First-principles data

1. bare (111) face of copper, (2,4-dimethylpentadienyl)(ethylcyclopentadienyl)ruthenium adsorbed on a full inhibitor layer of 3-hexyne (bound by hexyne → C6H9* + ½ H2; 2.7 per nm²), 1.48 nm² surface unit cell, gas-phase pressure of 10 Pa: transition-state theory on rev-vdW-DF2//r2SCAN+rVV10 (remark: not checked against measurements; with estimated vibrations) log10 of the equilibrium fractional coverage by the intact molecule at 250 °C, ignoring reactions -10.3
2. native cobalt oxide, modelled as wurtzite CoO(0001) with 5.7 bridging OH/nm², bis(dimethylamino)dimethylsilane adsorbed, 1.40 nm² surface unit cell, gas-phase pressure of 10 Pa: transition-state theory on optB88-vdW//r2SCAN+rVV10 (remark: not checked against measurements; includes a rearrangement of the surface; this method nearly closes the oxide's gap) log10 of the equilibrium fractional coverage by the intact molecule at 250 °C, ignoring reactions -9.4
3. disordered RuO2 layer on Ru(0001), with 3.8 OH per nm² (a model of ruthenium's native oxide), tetrakis(dimethylamido)hafnium adsorbed on a full inhibitor layer of pyridine (bound by pyridine → pyridine*; 1.9 per nm²), 1.57 nm² cell, gas at 10 Pa: transition-state theory on rev-vdW-DF2//r2SCAN+rVV10 (remark: not checked against measurements; its electronic state is in doubt; one patch of a glass that a learned potential made; the reference layer relaxed to a lower form; with estimated vibrations) log10 of the equilibrium fractional coverage by the intact molecule at 250 °C, ignoring reactions -7.3
4. O-Ru(C₆H₆)(chd·H)*-modified a-HfO₂ (6.7 OH per square nanometre), the chemisorbed product of O-H* + Ru(C₆H₆)(chd) → O-Ru(C₆H₆)(chd·H)*, H2 adsorbed, 1.19 nm² surface unit cell, gas-phase pressure of 10 Pa: transition-state theory on r2SCAN+rVV10 (remark: not checked against measurements; one patch of a glass that a learned potential made) log10 of the equilibrium fractional coverage by the intact molecule at 250 °C, ignoring reactions -7.2
5. a-Si₂N₂O with NH₂, OH and NH surface densities of 1.7, 3.4 and 3.4 nm⁻², methoxo(methyl)bis(methylcyclopentadienyl)hafnium adsorbed, 1.18 nm² surface unit cell, gas-phase pressure of 10 Pa: transition-state theory on r2SCAN+rVV10 (remark: not checked against measurements; one patch of a glass that a learned potential made; the slab has a lower form) log10 of the equilibrium fractional coverage by the intact molecule at 250 °C, ignoring reactions -4.9
6. bare TiN(100), tricarbonyl(trimethylenemethane)ruthenium adsorbed on a full inhibitor layer of diethyl sulfide (bound by Et2S → C2H5S* + C2H5*; 2.2 per nm²), 1.78 nm² cell, gas at 10 Pa: transition-state theory on optB88-vdW//r2SCAN+rVV10 (remark: not checked against measurements; with estimated vibrations) log10 of the equilibrium fractional coverage by the intact molecule at 250 °C, ignoring reactions -5.0
7. amorphous Al2O3 with 7.2 OH per nm², carrying the product of O-H* + Ru(acac)2(CO)2 → O-Ru(acac)(CO)2* + Hacac, H2 adsorbed, 2.22 nm² cell, gas at 10 Pa: transition-state theory on HSE06-D3(BJ)//r2SCAN+rVV10 (remark: not checked against measurements; one patch of a glass that a learned potential made; the slab has a lower form) log10 of the equilibrium fractional coverage by the intact molecule at 250 °C, ignoring reactions -4.5
8. model SiOCH: methylated a-SiO₂, 2.8 Si-CH₃ nm⁻², 1.4 OH nm⁻², Co(CO)3(NO) adsorbed on a full inhibitor layer of (dimethylamino)trimethylsilane (bound by SiMe3(NMe2) + H* → SiC3H9* + C2H7N; 0.7 per nm²), 1.45 nm² surface unit cell, gas-phase pressure of 10 Pa: transition-state theory on ωB97M-V//r2SCAN+rVV10 (remark: not checked against measurements; its electronic state is in doubt; one patch of a glass that a learned potential made; the slab may have a lower form; with estimated vibrations) log10 of the equilibrium fractional coverage by the intact molecule at 250 °C, ignoring reactions -8.0
9. hydroxylated rutile SnO₂(110) with terminal and bridging OH at 4.7 and 4.7 per nm² respectively, MoOCl4 adsorbed, 1.29 nm² surface unit cell, gas-phase pressure of 10 Pa: transition-state theory on optB88-vdW//r2SCAN+rVV10 (remark: not checked against measurements; a lower, reacted state exists; includes a surface proton's move; sensitive to the slab's thickness) log10 of the equilibrium fractional coverage by the intact molecule at 250 °C, ignoring reactions -2.9
10. bare (110) face of molybdenum, Mo(CO)6 adsorbed on a full inhibitor layer of octylphosphonic acid (bound by OctPO3H2 → PC8H18O3* + ½ H2; 5.9 per nm²), 1.54 nm² surface unit cell, gas-phase pressure of 10 Pa: transition-state theory on optB88-vdW//r2SCAN+rVV10 (remark: not checked against measurements; with estimated vibrations) log10 of the equilibrium fractional coverage by the intact molecule at 250 °C, ignoring reactions -8.7
11. Cu2O(100) with 5.6 bridging OH per nm² (a model of copper's native oxide), carrying the product of O-H* + MoO2(acac)2 → O-MoO2(acac)* + Hacac, H2 adsorbed, 1.43 nm² surface unit cell, gas-phase pressure of 10 Pa: transition-state theory on r2SCAN+rVV10 (remark: not checked against measurements; the precursor's own reaction is doubtful) log10 of the equilibrium fractional coverage by the intact molecule at 250 °C, ignoring reactions -7.8
12. Ru(0001), with a quarter layer of O in hcp hollows (2×2), HfCl4 adsorbed on a full inhibitor layer of aniline (bound by aniline → C6H6N* + ½ H2; 4.0 per nm²), less one molecule per cell,, 1.76 nm² cell, gas at 10 Pa: transition-state theory on rev-vdW-DF2//r2SCAN+rVV10 (remark: not checked against measurements; with estimated vibrations) log10 of the equilibrium fractional coverage by the intact molecule at 250 °C, ignoring reactions 0.0
13. bare β-Mo2N(001), HfCl4 adsorbed, 1.44 nm² surface unit cell, gas-phase pressure of 10 Pa: transition-state theory on rev-vdW-DF2//r2SCAN+rVV10 (remark: not checked against measurements; its electronic state is in doubt; r2SCAN+rVV10's magnetism here may be an artefact; the slab has a lower form) log10 of the equilibrium fractional coverage by the intact molecule at 250 °C, ignoring reactions 0.0
14. Si(100)-2×1:Cl, with a single Cl on every dimer atom, bis(ethylbenzene)molybdenum adsorbed, 1.18 nm² surface unit cell, gas-phase pressure of 10 Pa: transition-state theory on optB88-vdW//r2SCAN+rVV10 (remark: not checked against measurements; a structure isn't fully relaxed; an electron probably moves on adsorption) log10 of the equilibrium fractional coverage by the intact molecule at 250 °C, ignoring reactions -2.3
15. hydroxylated monoclinic ZrO2(-111), with 4.5 bridging OH per nm², tricarbonyl(trimethylenemethane)ruthenium adsorbed on a full inhibitor layer of ethanol (bound by EtOH + OH* → C2H5O* + H2O; 4.5 per nm²), less one molecule per cell,, 1.33 nm² cell, gas at 10 Pa: transition-state theory on optB88-vdW//r2SCAN+rVV10 (remark: not checked against measurements; with estimated vibrations) log10 of the equilibrium fractional coverage by the intact molecule at 250 °C, ignoring reactions -4.2
16. bare Ir(111), tricarbonyl(trimethylenemethane)ruthenium adsorbed on a full inhibitor layer of aniline (bound by aniline → aniline*; 1.3 per nm²), 1.59 nm² cell, gas at 10 Pa: transition-state theory on rev-vdW-DF2//r2SCAN+rVV10 (remark: not checked against measurements; with estimated vibrations) log10 of the equilibrium fractional coverage by the intact molecule at 250 °C, ignoring reactions -7.8